{"formula": "Al2SnTe", "sg": "I-42d", "xc": "MS2", "remark": "doubtful: it includes the strain energy of another functional's geometry", "ΔHf [eV atom⁻¹]": -0.2}
{"formula": "Zr3C2N", "sg": "P-3m1", "xc": "PBEsol", "ΔHf [eV atom⁻¹]": -1.3}